Simulation summary

Task: estimate the r2SCAN meta-GGA result for Cl substituting for Cu at the Σ5 (210)[001] symmetric tilt grain boundary in fcc Cu (one Cl atom per 0.14 nm² of boundary, pulled along its normal at 0 K with the lateral lattice held, 30-site bicrystal 3.6 Å across at its narrowest with boundaries 12 Å apart, strain counted from the clean bicrystal's length) (remark: not fully relaxed).
Answer: radius of the largest empty sphere between nuclei at 27% strain 2.9 Å and largest lateral relative displacement of neighbouring atom pairs at 27% strain 2.1 Å